ordered Hf0.5Zr0.5P [P-3m1, #164] / r²SCAN / imaginary dielectric function ε2 (interband only) at 3 eV 9.2 / imaginary dielectric function ε2 (interband only) at 5 eV 9.6
La3Cu2Ga4 [C2/m, #12] / r²SCAN / imaginary dielectric function ε2 (interband only) at 3 eV 11 / imaginary dielectric function ε2 (interband only) at 5 eV 8.4
LaCu3Si [I4mm, #107] / r²SCAN / imaginary dielectric function ε2 (interband only) at 0.5 eV 43 / imaginary dielectric function ε2 (interband only) at 0.75 eV 36 / imaginary dielectric function ε2 (interband only) at 1 eV 24 / imaginary dielectric function ε2 (interband only) at 1.25 eV 27 / imaginary dielectric function ε2 (interband only) at 1.5 eV 31 / imaginary dielectric function ε2 (interband only) at 2 eV 15
Pd2Pt [I4/mmm, #139] / r²SCAN / imaginary dielectric function ε2 (interband only) at 3 eV 11 / imaginary dielectric function ε2 (interband only) at 5 eV 4.4
Zr4AuSnC2 [P-6m2] / r²SCAN / imaginary dielectric function ε2 (interband only) at 3 eV 13 / imaginary dielectric function ε2 (interband only) at 5 eV 10
MnRhZn2 [I4/mmm, #139] / r²SCAN / imaginary dielectric function ε2 (interband only) at 3 eV 14 / imaginary dielectric function ε2 (interband only) at 5 eV 6.3
La4Zn3Al [R-3m, #166] / r²SCAN / imaginary dielectric function ε2 (interband only) at 0.5 eV 32 / imaginary dielectric function ε2 (interband only) at 0.75 eV 23 / imaginary dielectric function ε2 (interband only) at 1 eV 31 / imaginary dielectric function ε2 (interband only) at 1.25 eV 38 / imaginary dielectric function ε2 (interband only) at 1.5 eV 31 / imaginary dielectric function ε2 (interband only) at 2 eV 22
ordered La3PSe0.5S1.5 [C2/m, #12] / r2SCAN+rVV10 / imaginary dielectric function ε2 (interband only) at 3 eV 4.5 / imaginary dielectric function ε2 (interband only) at 5 eV 6.0
Sr2Mg3Pd4 [Cmce, #64] / r²SCAN / imaginary dielectric function ε2 (interband only) at 3 eV 7.6 / imaginary dielectric function ε2 (interband only) at 5 eV 3.7
Sc3CoB7 [Cmcm, #63] / r²SCAN / imaginary dielectric function ε2 (interband only) at 0.5 eV 45 / imaginary dielectric function ε2 (interband only) at 0.75 eV 36 / imaginary dielectric function ε2 (interband only) at 1 eV 20 / imaginary dielectric function ε2 (interband only) at 1.25 eV 16 / imaginary dielectric function ε2 (interband only) at 1.5 eV 15 / imaginary dielectric function ε2 (interband only) at 2 eV 14
Ca2Ag5Zn4 [Immm] / r²SCAN / imaginary dielectric function ε2 (interband only) at 3 eV 4.8 / imaginary dielectric function ε2 (interband only) at 5 eV 3.9
LaY2Ni4In2 [C2/m, #12] / r²SCAN / imaginary dielectric function ε2 (interband only) at 3 eV 11 / imaginary dielectric function ε2 (interband only) at 5 eV 6.1